DFT results

a dielectric-dependent hybrid + SOC predicts that the KNbO3/LaGaxSc1−xO3 (x = 0.25) interface, pseudomorphic on SrTiO3(001) has a valence band lineup (KNbO3 measured from LaGa0.25Sc0.75O3) of -0.077 eV, a calculated bandgap of KNbO3 of 2.983 eV and a calculated bandgap of LaGa0.25Sc0.75O3 of 6.405 eV. a dielectric-dependent hybrid + SOC predicts that the KxAg1−xTaO3 (x = 0.5)/Ca0.5Pb0.5Sn0.25Ti0.75O3 interface, pseudomorphic on KTaO3(001) has a valence band lineup (K0.5Ag0.5TaO3 measured from Ca0.5Pb0.5Sn0.25Ti0.75O3) of -0.960 eV, a calculated bandgap of K0.5Ag0.5TaO3 of 3.576 eV and a calculated bandgap of Ca0.5Pb0.5Sn0.25Ti0.75O3 of 2.492 eV. HSE06 + SOC predicts that the CdxMg1−xS (x = 0.3125)/Ge interface, pseudomorphic on Ge(110) has a valence band lineup (Cd0.3125Mg0.6875S measured from Ge) of -2.691 eV, a calculated bandgap of Cd0.3125Mg0.6875S of 3.523 eV and a calculated bandgap of Ge of 0.716 eV. a dielectric-dependent hybrid + SOC gives the β-Al1.25In0.25Ga0.5O3/β-(AlxIn1−x)2O3 (x = 0.75) interface, pseudomorphic on β-Ga2O3(−201) (remark: this method failed a lab check: barrier for holes) a valence band lineup (β-Al1.25In0.25Ga0.5O3 measured from β-Al1.5In0.5O3) of -0.102 eV. a dielectric-dependent hybrid + SOC gives the NaTaO3/KNbO3 interface, pseudomorphic on KTaO3(001) a valence band lineup (NaTaO3 measured from KNbO3) of -0.172 eV, a calculated bandgap of NaTaO3 of 4.064 eV and a calculated bandgap of KNbO3 of 2.902 eV. HSE06 + SOC predicts that the AlxGa1−xAs (x = 0.375)/Si1−xGex (x = 0.96875) interface, pseudomorphic on Ge(110) has a valence band lineup (Al0.375Ga0.625As measured from Si0.03125Ge0.96875) of -0.827 eV, a calculated bandgap of Al0.375Ga0.625As of 1.813 eV and a calculated bandgap of Si0.03125Ge0.96875 of 0.724 eV. a dielectric-dependent hybrid + SOC gives the La0.5Y0.5Al0.75Sc0.25O3/YScO3 interface, pseudomorphic on SrTiO3(001) a valence band lineup (La0.5Y0.5Al0.75Sc0.25O3 measured from YScO3) of -0.093 eV, a calculated bandgap of La0.5Y0.5Al0.75Sc0.25O3 of 6.891 eV and a calculated bandgap of YScO3 of 6.835 eV. a dielectric-dependent hybrid + SOC gives the KTaO3/CaxPb1−xHfO3 (x = 0.5) interface, pseudomorphic on KTaO3(001) a valence band lineup (KTaO3 measured from Ca0.5Pb0.5HfO3) of -1.149 eV, a calculated bandgap of KTaO3 of 3.775 eV and a calculated bandgap of Ca0.5Pb0.5HfO3 of 4.327 eV. HSE06 + SOC predicts that the InxGa1−xAs (x = 0.1875)/Ge interface, pseudomorphic on Ge(110) has a valence band lineup (In0.1875Ga0.8125As measured from Ge) of -0.462 eV, a calculated bandgap of In0.1875Ga0.8125As of 1.057 eV and a calculated bandgap of Ge of 0.716 eV. HSE06 + SOC gives In0.25Al0.3125Ga0.4375N/Al0.125Ga0.875N on GaN(0001) (remark: this method failed a lab check: barrier for holes) a valence band lineup (In0.25Al0.3125Ga0.4375N measured from Al0.125Ga0.875N) of 0.100 eV. a dielectric-dependent hybrid + SOC predicts that the BaTiO3/BaSnxTi1−xO3 (x = 0.25) interface, pseudomorphic on BaTiO3(001) has a valence band lineup (BaTiO3 measured from BaSn0.25Ti0.75O3) of 0.429 eV, a calculated bandgap of BaTiO3 of 3.187 eV and a calculated bandgap of BaSn0.25Ti0.75O3 of 3.503 eV. HSE06 + SOC gives the Si0.125Ge0.84375Sn0.03125/ZnS1−xSex (x = 0.8125) interface, pseudomorphic on GaAs(110) a valence band lineup (Si0.125Ge0.84375Sn0.03125 measured from ZnS0.1875Se0.8125) of 1.607 eV, a calculated bandgap of Si0.125Ge0.84375Sn0.03125 of 0.779 eV and a calculated bandgap of ZnS0.1875Se0.8125 of 2.358 eV. a dielectric-dependent hybrid + SOC predicts that the β-(AlxGa1−x)2O3 (x = 0.375)/β-Al1.25In0.25Ga0.5O3 interface, pseudomorphic on β-Ga2O3(−201) (remark: this method failed a lab check: barrier for holes) has a valence band lineup (β-Al0.75Ga1.25O3 measured from β-Al1.25In0.25Ga0.5O3) of 0.022 eV. a dielectric-dependent hybrid + SOC gives the BaTiO3/BiScO3 interface, pseudomorphic on BiScO3(001) a valence band lineup (BaTiO3 measured from BiScO3) of -0.586 eV, a calculated bandgap of BaTiO3 of 3.139 eV and a calculated bandgap of BiScO3 of 3.488 eV. a dielectric-dependent hybrid + SOC gives the LaScO3/PbZrO3 interface, pseudomorphic on BaSnO3(001) a valence band lineup (LaScO3 measured from PbZrO3) of -0.754 eV, a calculated bandgap of LaScO3 of 6.044 eV and a calculated bandgap of PbZrO3 of 3.521 eV. a dielectric-dependent hybrid + SOC gives the LaAlxY1−xO3 (x = 0.75)/PbTiO3 interface, pseudomorphic on SrTiO3(001) a valence band lineup (LaAl0.75Y0.25O3 measured from PbTiO3) of -1.117 eV, a calculated bandgap of LaAl0.75Y0.25O3 of 6.404 eV and a calculated bandgap of PbTiO3 of 2.410 eV.